| Formula | System | Method | Remark | Lattice constant along the armchair axis [Å] | Lattice constant along the zigzag axis [Å] | Thickness between its outer atomic planes [Å] | Polar displacement of the metals along the armchair axis [Å] | Electrostatic potential step (vacuum above minus below) [V] |
|---|---|---|---|---|---|---|---|---|
| an SnS-type monolayer of SnSiSeTe (Si and Se above, Sn and Te below) | relaxed from a polar start | r2SCAN | not checked against measurements; another form is lower than the polar one | 5.207 | 3.927 | 2.79 | 0.747 | -0.761 |